Computed values

With SevenNet-l3i5 (machine-learned potential), we obtain for Ga2Zn2YNa in P-3m1 an elastic constant C44 of 10.12 GPa, a Poisson's ratio (Hill average) of 0.281, a longitudinal speed of sound in a polycrystal of 3.371 km/s, a transverse speed of sound in a polycrystal of 1.861 km/s and an elastic Debye temperature of 222.0 K.